1. α-quartz SiO2 (P3221), C on O's site, net spin 1 μB at charge -1 and 0 μB at charge -2: DD-r2SCAN (−1/−2) CTL above the VBM 7.74 eV, (−1/−2) CTL below the CBM 2.84 eV
2. incoming F atom adsorbed on Mo(321) with 23.4 B per nm² already on the surface, 1.11 nm² of surface per periodic cell: rev-vdW-DF2 (remark: the surface itself rearranges; the layer rearranges into a lower form than its reference) minimum adsorbate–surface F–B distance 1.33 Å
3. 2H-aluminum nitride, beryllium-on-aluminum substitution (BeAl), direction-averaged, q = -1, n_def = 1e20 cm⁻³, carrier-phonon scattering not included: PBEsol (partly with r2SCAN force constants) + T-matrix and Boltzmann transport (remark: the same calculation in r2SCAN missed its lab check on dopants that give free carriers; the defect's scattering is probably a little low) phonon thermal conductivity at 300 K with defect-induced force-constant changes but no mass difference 238 W/m-K
4. ClF₃ adsorbed on Si(100)-(2×1) with one OH and one H per dimer, all OH on the same side of the row, coverage 0.85 per nm², reacted: split into Cl (on Si) and 3 × F (on Si), 3 Cl-F bonds opened: r2SCAN+rVV10 (remark: not checked against measurements; other products may be lower) reactive adsorption energy relative to the gas-phase molecule (negative = exothermic) -11.18 eV
5. gas-phase reaction Sc(SiMe3)Cl2 → ScCl2 + SiMe3: a collision-limit estimate on r2SCAN-D4//PBE0-D3(BJ) (remark: not checked against measurements) upper bound on log10(k∞/s⁻¹) at 200 °C -4.1, upper bound on log10(k∞/s⁻¹) at 300 °C -0.2, upper bound on log10(k∞/s⁻¹) at 400 °C 2.6
6. gas-phase dissociative electron attachment e⁻ + SiH2(OEt)2 → SiH2(OEt) + OEt⁻: CCSD(T)//ωB97X-D3(BJ) (remark: not checked against measurements) minimum energy thermochemically required for the reaction at 0 K 3.45 eV
7. 2H-WSe₂ (P63/mmc) containing 2.0×10²¹ cm⁻³ substitutional As_Se defects (6.25% of Se sites), layered bulk, neutral dopants in a periodic supercell, undoped r2SCAN+rVV10 lattice parameters, without SOC: r2SCAN on r2SCAN+rVV10 geometries (remark: the same calculation in HSE06 missed its lab check) c-axis optical mass m*_opt (undoped host, rigid bands, same hole concentration) 1.45 m_e, rigid-band in-plane (⊥ c) optical effective mass of the undoped host at the same hole density 0.760 m_e
8. 2-atom Au cluster on bare distorted cubic TaN(100), most stable structure located, not reacted with the substrate: RPBE (remark: the same calculation in r2SCAN+rVV10 missed its lab check; a soft, vacancy-free slab, unlike the real crystal) island binding energy per atom with respect to well-separated adatoms (> 0 if bound) 0.04 eV, detachment energy of one atom to an isolated adatom 0.09 eV, ΔE per atom relative to bulk metal 0.07 eV, per-atom atomization energy of the supported cluster, to free atoms and the bare surface 2.38 eV
9. (213̄2) twin grain boundary in hcp zirconium: LAK + Landauer transport (remark: the same calculation in r2SCAN missed its lab check) specific resistance 3.08 fΩ m², average electron reflection coefficient 59.8 %, specific Landauer conductance (per unit area) 0.1944 ×10¹⁵ S/m²
10. wurtzite GaN alloyed with Ca and Si at 16.7% and 16.7% of the cation sites, respectively, (0001) epitaxial film, +2% biaxial strain, alloy modeled by one Ga₃₂Ca₈Si₈N₄₈ SQS: LDA (remark: the same calculation in r2SCAN+rVV10 missed its lab check) ε∞ (E ⊥ c) 5.81, electronic contribution-only relative permittivity ε_∞,33, 3 ∥ c 5.81
11. hydroxylated monoclinic HfO2(-111), with 2.3 terminal OH and 2.3 bridging OH per nm², reaction O-H* + AlMe3 → O-AlMe2* + CH4 (first ligand exchange), 1.31 nm² cell: r2SCAN+rVV10 net Bader charge of the reacting H atom at the saddle point 0.53 e, net Bader charge of the reacting Al atom at the saddle point 2.48 e, net Bader charge of the reacting C atom at the saddle point -0.59 e
12. rutile (110) TiO₂/ZrO₂ SL, 1 and 1 cation planes in turn, stress-free, space group Pc, the ideal rutile cell's axes a ≤ b: PBEsol on r2SCAN+rVV10 geometries (remark: not checked against measurements) average titanium Born charge along a 5.18 e, mean Born charge of titanium in the b direction 5.18 e, mean Born effective charge Z*_cc of Ti 6.56 e, average zirconium Born charge along a 5.89 e, mean Born charge of zirconium in the b direction 5.89 e, mean Born effective charge Z*_cc of Zr 6.37 e